{"compound": "rutile GeO₂", "system": "Ga_Ge-Si_Ge, charge +1, spin 1, about Cs symmetry, nucleus: O with 2 Ge at 1.86 to 1.87 Å and 1 Ga at 1.93 Å, 2.7 Å from the atom with the most spin, mean of 2 alike", "method": "r²SCAN on HSE06 geometries", "quadrupole coupling eQVzz/h of ¹⁷O [MHz]": 6.76, "net spin on the atom (in its Voronoi cell) [electrons]": 0.038}
{"compound": "the aqueous oxidation of the Si-C bond of Si(OH)F2-CH3 (a cluster model of a low-k organosilicate) by H2SO5", "system": "3 further explicit waters, etchant at 1 mol/L, its parts already together, multistep oxidation", "method": "ωB97M-V/SMD//B3LYP-D4", "remark": "this method missed its lab check", "electronic energy of the reactant complex relative to the separated reactants [kJ/mol]": -33.8, "electronic energy of the first transition state relative to the separated reactants (Si-O forms and 2 H transfers) [kJ/mol]": 21.0, "electronic energy of the intermediate relative to the separated reactants (adduct) [kJ/mol]": 10.3, "electronic energy of the product complex relative to the separated reactants [kJ/mol]": -381.1}
{"compound": "the aqueous reaction H2O + Ti(OH)3(OSiF3) → SiF3(OH) + Ti(OH)4", "system": "undissociated molecules at 1 mol/L in pure water, no explicit solvent", "method": "PBE0-D3(BJ)/SMD//B3LYP-D4", "remark": "checked against only a few measurements", "Gibbs energy of reaction at 25 °C [kJ/mol]": 17.5}
{"compound": "diamond cubic Si", "space_group": "Fd-3m", "system": "As on Si's site next to interstitial Cl, net spin 1 μB at charge +1 and 0 μB at charge 0, in a metastable form at charge 0", "method": "DFT-HSE06", "remark": "one charge is never the lowest (negative U); other motions may carry the capture; one vibration describes it poorly; such barriers missed their lab check, and real ones can be far lower", "Marcus capture barrier (hole capture at charge 0) [eV]": 0.28}
{"compound": "aqueous Si-Ge scission with HF as the etching species (Si(OH)F₂-GeH₃ cluster for SiGe)", "system": "3 further explicit waters, etchant at 1 mol/L, associative path", "method": "r²SCAN-D4/SMD//B3LYP-D4", "remark": "this method missed its lab check", "Gibbs energy of the reactant complex relative to the separated reactants (25 °C) [kJ/mol]": 16.0, "Gibbs energy of the first transition state relative to the separated reactants (Si-F forms and 2 H transfers, 25 °C) [kJ/mol]": 29.3, "Gibbs energy of the intermediate relative to the separated reactants (adduct, 25 °C) [kJ/mol]": 6.8, "Gibbs energy of the second transition state relative to the separated reactants (Si-Ge breaks and 2 H transfers, 25 °C) [kJ/mol]": 65.2, "Gibbs energy of the product complex relative to the separated reactants (25 °C) [kJ/mol]": -85.2}
{"compound": "hydroxylated anatase TiO2(001), with 4.7 terminal OH per nm²", "system": "reaction O-H* + O-Ti(OH)3* → (O)2Ti(OH)2* + H2O (condensation; following O-H* + TiCl4 → O-TiCl3* + HCl and then O-TiCl3* + H2O → O-TiCl2(OH)* + HCl and then O-TiCl2(OH)* + H2O → O-TiCl(OH)2* + HCl and then O-TiCl(OH)2* + H2O → O-Ti(OH)3* + HCl; the grafted Ti is bonded to two O of the surface), 1.28 nm² cell", "method": "HSE06-D3(BJ)//r²SCAN+rVV10", "remark": "not checked against measurements", "reaction energy (to the separated products) [eV]": 1.93, "reaction energy (to the separated products, at the best site found) [eV]": 0.45, "reaction energy (to the adsorbed products, before desorption) [eV]": 0.36, "desorption energy of the gaseous product [eV]": 1.57}
{"compound": "reaction Cu(acac)* + H* → Cu* + Hacac* on Al/Cu-terminated η2-CuAl(001) (axes b < c < a)", "system": "Hacac: acetylacetone (enol), acac: acetylacetonate", "method": "RPBE//rev-vdW-DF2", "remark": "the saddle is only one stage's, and another may be higher; DFT didn't follow the whole path", "activation barrier from the separately adsorbed reactants [eV]": 1.70}
{"compound": "B₂Nb", "space_group": "P6/mmm, No. 191", "system": "Mg_Nb", "method": "RPBE on r²SCAN geometries", "remark": "not checked against measurements", "solution energy (against bulk Mg and bulk Nb) [eV]": 1.00}